Ta2Pd in I4/mmm was studied in PBEsol (remark: doubtful: the cell is unstable against strain in DFT), where its elastic constant C11 equals 339.1 GPa, its elastic constant C12 equals 151.6 GPa, its elastic constant C13 equals 160.2 GPa, its elastic constant C33 equals 365.4 GPa and its elastic constant C44 equals 74.26 GPa.
Within PBEsol, Na2HfWO6 in R-3 is found to have an elastic constant C11 of 240.9 GPa, an elastic constant C12 of 76.38 GPa, an elastic constant C13 of 84.09 GPa, an elastic constant C33 of 227.1 GPa and an elastic constant C44 of -0.32 GPa.
AuVO3 in R-3 was studied in PBEsol (remark: doubtful: the cell is unstable against strain in DFT), where its elastic constant C11 equals 195.8 GPa, its elastic constant C12 equals 137.8 GPa, its elastic constant C13 equals 95.08 GPa, its elastic constant C33 equals 151.8 GPa and its elastic constant C44 equals -29.70 GPa.
Cs2RbInF6 in R-3 was studied in r2SCAN (remark: doubtful: the cell is unstable against strain in DFT), where its elastic constant C11 equals 33.23 GPa, its elastic constant C12 equals 45.52 GPa, its elastic constant C13 equals 27.17 GPa, its elastic constant C33 equals 43.80 GPa and its elastic constant C44 equals 0.70 GPa.
Rb2TlTaSe4 in I-42m was studied in PBEsol, where its elastic constant C11 equals 35.01 GPa, its elastic constant C12 equals 5.53 GPa, its elastic constant C13 equals 5.27 GPa, its elastic constant C33 equals 54.84 GPa and its elastic constant C44 equals -0.78 GPa.
Within SevenNet-0+D3(BJ) (machine-learned potential), ScSeCl in F-43m is found to have an elastic constant C11 of 139.7 GPa, an elastic constant C12 of 25.64 GPa and an elastic constant C44 of -2.13 GPa.
Within PET-OMAD-S (machine-learned potential), Ge5C3 in R3m is found to have an elastic constant C11 of 224.7 GPa, an elastic constant C12 of 82.48 GPa, an elastic constant C13 of 22.15 GPa, an elastic constant C33 of 115.4 GPa and an elastic constant C44 of -13.96 GPa.
NaRh3B in P6/mmm was studied in PET-OMAD-S (machine-learned potential), where its elastic constant C11 equals 250.3 GPa, its elastic constant C12 equals 108.8 GPa, its elastic constant C13 equals 96.12 GPa, its elastic constant C33 equals 339.4 GPa and its elastic constant C44 equals -24.47 GPa.
Within PET-OMat-S (machine-learned potential), Cd4BeS4Se in R3m is found to have an elastic constant C11 of 57.15 GPa, an elastic constant C12 of 56.11 GPa, an elastic constant C13 of 39.55 GPa, an elastic constant C33 of 108.4 GPa and an elastic constant C44 of 15.50 GPa.
Within PBEsol, Pb3ZnS2Se2 in R3m (remark: doubtful: the cell is unstable against strain in DFT) is found to have an elastic constant C11 of -88.41 GPa, an elastic constant C12 of 210.4 GPa, an elastic constant C13 of 39.04 GPa, an elastic constant C33 of 75.52 GPa and an elastic constant C44 of -95.50 GPa.
Al2CF2 in P-3m1 was studied in PBEsol (remark: doubtful: the cell is unstable against strain in DFT), where its elastic constant C11 equals 153.2 GPa, its elastic constant C12 equals 206.2 GPa, its elastic constant C13 equals 2.75 GPa, its elastic constant C33 equals 4.95 GPa and its elastic constant C44 equals 3.16 GPa.
Within rigid-ion Morse (force field), Mg4SnGeO8 in P3m1 is found to have an elastic constant C11 of 114.2 GPa, an elastic constant C12 of 94.85 GPa, an elastic constant C13 of 59.96 GPa, an elastic constant C33 of 271.1 GPa and an elastic constant C44 of 20.22 GPa.
YNbGe in P4/nmm was studied in HSE06 (remark: doubtful: the cell is unstable against strain in DFT), where its elastic constant C11 equals 129.7 GPa, its elastic constant C12 equals 135.0 GPa, its elastic constant C13 equals 61.82 GPa, its elastic constant C33 equals 191.3 GPa and its elastic constant C44 equals 68.64 GPa.
Within HSE06, NaTiSe2 in I-4m2 is found to have an elastic constant C11 of 60.21 GPa, an elastic constant C12 of 6.32 GPa, an elastic constant C13 of 17.67 GPa, an elastic constant C33 of 64.61 GPa, an elastic constant C44 of -10.62 GPa and a largest spin moment on one atom of 0.940 μB.
Within EAM (force field), TiPtCuAl in F-43m is found to have an elastic constant C11 of 74.41 GPa, an elastic constant C12 of 113.6 GPa and an elastic constant C44 of 48.08 GPa.
Co4FeNi3 in Im-3m was studied in SevenNet-l3i5 (machine-learned potential) (remark: doubtful: the cell is unstable against strain in DFT), where its elastic constant C11 equals 104.1 GPa, its elastic constant C12 equals 178.7 GPa and its elastic constant C44 equals 159.4 GPa.